Simulation summary

Q: What does r2SCAN meta-GGA give for barium zincate (BaZnO₂) in P3₁21?
A: The DOS effective mass of electrons m_de is 0.40 m0, the m*_e along the lightest axis is 0.38 m0, the maximum directional electron effective mass is 0.42 m0, the splitting between the lowest and next conduction bands at the conduction band minimum is 1.59 eV, the m*_DOS,h is 4.78 m0 and the smallest principal effective mass of holes is 3.86 m0.

Experiment gives Ag2O (Pn-3m) an electron mass of 0.7 m_e.
Task: estimate the r2SCAN meta-GGA result for cuprite-type silver oxide.
Answer: DOS effective mass of electrons m_de 0.52 m0, m*_e along the lightest axis 0.53 m0, maximum directional electron effective mass 0.53 m0, splitting between the lowest and next conduction bands at the conduction band minimum 2.23 eV, m*_DOS,h 2.57 m0 and smallest principal effective mass of holes 1.13 m0

Task: estimate the r²SCAN+rVV10 result for NaLaHgSe3 in R3m.
Answer: DOS effective mass of electrons m_de 0.17 m0, m*_e along the lightest axis 0.13 m0, maximum directional electron effective mass 0.36 m0, splitting between the lowest and next conduction bands at the conduction band minimum 2.29 eV, m*_DOS,h 1.84 m0 and smallest principal effective mass of holes 0.78 m0

Task: estimate the r2SCAN meta-GGA result for bismuth niobate (BiNbO₄) in P2/c.
Answer: DOS effective mass of electrons m_de 2.70 m0, m*_e along the lightest axis 0.62 m0, maximum directional electron effective mass 4.05 m0, splitting between the lowest and next conduction bands at the conduction band minimum 0.72 eV, m*_DOS,h 1.20 m0 and smallest principal effective mass of holes 0.45 m0